Calculated properties

When tetragonal GaAlN$_{2}$ (P4/mmm) is calculated with PET-MAD-S 1.6 (machine-learned potential), the cell volume per atom is 8.8 Å^3/atom.
When triclinic CaIn$_{2}$PbI$_{3}$Br$_{3}$ (P1) is calculated with GGA-PBEsol, the compression modulus is 17 GPa.
When tetragonal VGeO$_{4}$ (I$\bar{4}$) is calculated with GGA-PBEsol, the c$_{13}$ is 13.90 GPa, the c$_{33}$ is 47.46 GPa, the c$_{44}$ is 7.48 GPa, the largest local magnetic moment (spin contribution) is 0.739 Bohr magnetons, the VRH Poisson's ratio is 0.240 and the isotropic aggregate V$_{P}$ is 3.300 km/s.
We ran GGA-PBEsol on orthorhombic GeSi$_{4}$C$_{5}$ (Imm2) and found that its minimum optical phonon frequency ω$_{min}$ at the Γ point (imaginary modes negative) is 189.1 cm⁻¹.